Calculations on HfPSe (Immm) with PET-OMat-S (machine-learned potential) yield a lowest optical phonon at the zone centre (negative if imaginary) of 93.43 cm⁻¹.
With r2SCAN, we obtain for ordered NaGaS1.5Se0.5 (No. 5) a lowest optical phonon at the zone centre (negative if imaginary) of 77.42 cm⁻¹.
Calculations on BeK3RbSb2 (No. 160) with r2SCAN+D3(BJ) yield a lowest optical phonon at the zone centre (negative if imaginary) of 29.33 cm⁻¹, a mean electronic relative permittivity of 4.408 and a long-wavelength refractive index (mean over directions) of 2.100.
Calculations on COTi2 (No. 160) with r2SCAN yield a lowest optical phonon at the zone centre (negative if imaginary) of 232.1 cm⁻¹.
With PET-OMat-S (machine-learned potential), we obtain for Al2Fe3In (No. 123) a lowest optical phonon at the zone centre (negative if imaginary) of 93.05 cm⁻¹.
With PBEsol, we obtain for LaPPt (No. 109) a lowest optical phonon at the zone centre (negative if imaginary) of 73.28 cm⁻¹, a resistivity from phonons at 300 K (in the basal plane) of 69.73 μΩ cm, a resistivity from phonons at 300 K (along c) of 157.5 μΩ cm, an electron-phonon coupling constant λ of 0.494 and an electrons' mean free path at 300 K of 3.198 nm.
Calculations on HgPb3S2Te2 (No. 156) (same cell size and shape as Cd3HgS2Te2) with PBEsol yield a lowest optical phonon at the zone centre (negative if imaginary) of -27.08 cm⁻¹.
Calculations on V4C2SSe (P-6m2) with MACE-MPA-0 (machine-learned potential) yield a lowest optical phonon at the zone centre (negative if imaginary) of 95.15 cm⁻¹.